Calculated properties

Crystal; Space group; measured; Method; Remark; Result
SmInS3; Pmc21; -; HSE06+D3; 4f levels left out; calculated least direct gap 2.35 eV
IrPS; Pmn2_1, no. 31; -; HSE; -; calculated least direct gap 2.43 eV
YBiTiO5; Pnma, no. 62; -; HSE06+D3; -; "calculated least direct gap 3.90 eV; calculated band gap with spin-orbit coupling 3.24 eV; density 6.47 g/cm³; energy above competing phases 46 meV/atom"
In4Te2S; P2/m, no. 10; -; HSE; -; calculated least direct gap 0.38 eV
PtSnO3; R-3, no. 148; -; HSE; -; calculated least direct gap 2.46 eV
LiSiBO4; I-4, no. 82; -; HSE; -; calculated least direct gap 9.10 eV
Ti4Ta2O13; C2/c, no. 15; -; r2SCANh; -; "calculated least direct gap 3.36 eV; calculated band gap with spin-orbit coupling 3.36 eV; density 6.13 g/cm³; energy above competing phases 20 meV/atom"
Li2Te; P6_3/mmc, no. 194; Li2Te (fluorite, Fm-3m): density 3.39 g/cm³ (X-ray); HSE06+D3; -; "calculated least direct gap 3.31 eV; density 3.78 g/cm³; energy above competing phases 105 meV/atom"